First-principles data

According to DD-r²SCAN, Ni on Ga's site in zinc-blende GaP (F-43m) (net spin 2 μB at charge -1 and 1 μB at charge -2) (remark: such values missed their lab check) has a luminescence band width at 0 K for capture of an electron by the defect with charge -1 of 0.14 eV and an emission FWHM at 0 K for hole capture in charge state -2 of 0.15 eV.
At the DD-r²SCAN level, a Hg atom occupying a Ge lattice site in rutile germanium(IV) oxide (P42/mnm) (spin-polarized, total moment 0 μB at charge state +2 and 1 μB at charge state +1) (remark: such values missed their lab check) shows a luminescence band width at 0 K for capture of an electron by the defect with charge +2 of 0.64 eV.
According to DD-r²SCAN, Na at a substitutional site in carbon (Fd-3m) (spin magnetic moments of 0 and 1 μB in charge states +1 and 0, respectively, metastable in charge state 0) (remark: the spin is unsure; may be a broken-symmetry spin state; such values missed their lab check) has a luminescence band width at 0 K for capture of an electron by the defect with charge +1 of 0.10 eV and an emission FWHM at 0 K for hole capture in charge state 0 of 0.22 eV.
At the HISS level, an As-on-Ga antisite defect paired with the H interstitial in ZB gallium monoarsenide (spin-polarized, total moment 1 μB at charge state 0 and 0 μB at charge state -1) (remark: one charge is never the lowest (negative U); such values missed their lab check) shows a luminescence band width at 0 K for capture of an electron by the defect with charge 0 of 0.13 eV and an emission FWHM at 0 K for hole capture in charge state -1 of 0.12 eV.
According to HSE06, Zn on Ga's site next to a vacancy of N in wurtzite GaN (P63mc) (net spin 1 μB at charge +1 and 0 μB at charge 0) (remark: one charge is never the lowest (negative U); such values missed their lab check) has a luminescence band width at 0 K for capture of an electron by the defect with charge +1 of 0.41 eV.
At the DD-r²SCAN level, F on O's site next to W on In's site in InGaZnO4 (P2/m) (with its cations ordered, on the In site with 6 O neighbours at a mean 2.19 Å and the O site with 1 Ga + 3 In neighbours at a mean 2.15 Å, net spin 1 μB at charge +3 and 2 μB at charge +2) (remark: the pair isn't bound at some charges; such values missed their lab check) shows an emission FWHM at 0 K for hole capture in charge state +2 of 0.41 eV.
At the HSE06 level, a Bi atom occupying an Al lattice site in α-aluminum(III) oxide (spin-polarized, total moment 1 μB at charge state +1 and 0 μB at charge state 0) (remark: such values missed their lab check) shows a luminescence band width at 0 K for capture of an electron by the defect with charge +1 of 0.66 eV and an emission FWHM at 0 K for hole capture in charge state 0 of 0.61 eV.
According to r²SCAN, an Ag atom occupying a Mg lattice site in magnesium monoxide (Fm-3m) (spin-polarized, total moment 2 μB at charge state +1 and 1 μB at charge state 0) (remark: such values missed their lab check) has a luminescence band width at 0 K for capture of an electron by the defect with charge +1 of 0.64 eV.
According to HSE06, a P atom occupying a Si lattice site paired with the Si vacancy in zinc-blende SiGe (F-43m) (chemically ordered alloy, total spin moment of 1 μ_B in the 0 charge state and 2 μ_B in the -1 charge state) (remark: the spin is unsure; the same atoms are lower as another defect; such values missed their lab check) has a luminescence band width at 0 K for capture of an electron by the defect with charge 0 of 0.09 eV and an emission FWHM at 0 K for hole capture in charge state -1 of 0.05 eV.
According to r²SCAN, the Fe interstitial in monoclinic hafnium(IV) oxide (P21/c) (spin-polarized, total moment 2 μB at charge state 0 and 1 μB at charge state -1) (remark: the host also self-traps holes; such values missed their lab check) has an emission FWHM at 0 K for hole capture in charge state -1 of 0.40 eV.
At the DD-r²SCAN level, a Bi atom occupying a Ti lattice site in anatase (titanium(IV) oxide) (spin-polarized, total moment 0 μB at charge state +1 and 1 μB at charge state 0) (remark: one charge is never the lowest (negative U); the host also self-traps holes; such values missed their lab check) shows an emission FWHM at 0 K for hole capture in charge state 0 of 0.61 eV.
According to DD-r²SCAN, a Mg atom occupying a Ga lattice site paired with the Ga vacancy in beta-gallium sesquioxide (at Ga sites with 4 O neighbors (average 1.84 Å) and 6 O neighbors (average 2.00 Å), spin moment 2 μB in the -2 charge state and 1 μB in the -3 charge state, with the -2 charge state in a metastable structure) (remark: the pair isn't bound at some charges; an unsure charge correction; the host also self-traps holes; its two charges lie on unlike sites; such values missed their lab check) has an emission FWHM at 0 K for hole capture in charge state -3 of 0.51 eV.
According to HISS, Ga on Si's site next to interstitial Fe in diamond cubic Si (Fd-3m) (net spin 4 μB at charge +1 and 3 μB at charge 0) (remark: such values missed their lab check) has a luminescence band width at 0 K for capture of an electron by the defect with charge +1 of 0.10 eV.
According to HISS, Mn on In's site in bixbyite In2O3 (Ia-3) (on the In site with 6 O neighbours at a mean 2.18 Å, net spin 3 μB at charge +1 and 4 μB at charge 0, in a metastable form at charge 0) (remark: the host also self-traps holes; such values missed their lab check) has an emission FWHM at 0 K for hole capture in charge state 0 of 0.50 eV.
At the DD-r²SCAN level, In on Ge's site next to a vacancy of Ge in diamond-cubic Ge (Fd-3m) (net spin 1 μB at charge -2 and 0 μB at charge -3) (remark: it has rearranged away from the named sites; depends on the cell's size; such values missed their lab check) shows a luminescence band width at 0 K for capture of an electron by the defect with charge -2 of 0.05 eV and an emission FWHM at 0 K for hole capture in charge state -3 of 0.04 eV.
According to r²SCAN, a Sn atom occupying a La lattice site in A-lanthanum sesquioxide (spin-polarized, total moment 1 μB at charge state -2 and 0 μB at charge state -3) (remark: one charge is never the lowest (negative U); the same atoms are lower as another defect; the host also self-traps holes; such values missed their lab check) has an emission FWHM at 0 K for hole capture in charge state -3 of 0.39 eV.
According to r²SCAN, a Zn atom occupying an Al lattice site paired with the N vacancy in 2H-aluminium nitride (spin-polarized, total moment 1 μB at charge state +1 and 0 μB at charge state 0) (remark: such values missed their lab check) has a luminescence band width at 0 K for capture of an electron by the defect with charge +1 of 0.52 eV.
At the r²SCAN level, an Y atom occupying a Zr lattice site paired with the O vacancy in hafnium zirconate (Pc) (on the O sublattice with 1 Hf and 2 Zr neighbours, average bond length 2.11 Å, total magnetization 0 μB for q = -1 and 1 μB for q = -2, in a metastable structure at q = -1) (remark: one charge is never the lowest (negative U); the pair isn't bound at some charges; the host also self-traps holes; such values missed their lab check) shows an emission FWHM at 0 K for hole capture in charge state -2 of 0.48 eV.
At the r²SCAN level, Sb on B's site in cubic BAs (F-43m) (net spin 0 μB at charge +2 and 1 μB at charge +1) (remark: such values missed their lab check) shows a luminescence band width at 0 K for capture of an electron by the defect with charge +2 of 0.11 eV and an emission FWHM at 0 K for hole capture in charge state +1 of 0.12 eV.
According to r²SCAN, C on Si's site next to interstitial H in alpha-quartz SiO2 (P3221) (net spin 1 μB at charge 0 and 0 μB at charge -1, in a metastable form at charge 0) (remark: one charge is never the lowest (negative U); such values missed their lab check) has an emission FWHM at 0 K for hole capture in charge state -1 of 0.62 eV.
At the DD-r²SCAN level, a Pt atom occupying a Zr lattice site in monoclinic zirconium(IV) oxide (P21/c) (spin magnetic moments of 1 and 0 μB in charge states -3 and -4, respectively, metastable in charge state -3) (remark: it has rearranged away from the named sites; one charge is never the lowest (negative U); the host also self-traps holes; such values missed their lab check) shows an emission FWHM at 0 K for hole capture in charge state -4 of 0.43 eV.
At the r²SCAN level, a Pb atom occupying a Cd lattice site in zinc-blende cadmium(II) telluride (spin-polarized, total moment 0 μB at charge state +2 and 1 μB at charge state +1) (remark: one charge would lose its carrier to a band; such values missed their lab check) shows a luminescence band width at 0 K for capture of an electron by the defect with charge +2 of 0.14 eV.
At the r²SCAN level, a P atom occupying a C lattice site paired with a native C interstitial in 4H-carborundum (C k-site, spin moment 1 μB at q = +2, 0 μB at q = +1, not the ground-state structure at q = +1 but a metastable one) (remark: the pair isn't bound at some charges; such values missed their lab check) shows a luminescence band width at 0 K for capture of an electron by the defect with charge +2 of 0.31 eV.
According to r²SCAN, a Hf atom occupying a Si lattice site paired with the O interstitial in beta-trisilicon tetranitride (spin magnetic moments of 1 and 0 μB in charge states -1 and -2, respectively, metastable in charge state -2) (remark: one charge is never the lowest (negative U); such values missed their lab check) has a luminescence band width at 0 K for capture of an electron by the defect with charge -1 of 0.64 eV and an emission FWHM at 0 K for hole capture in charge state -2 of 0.45 eV.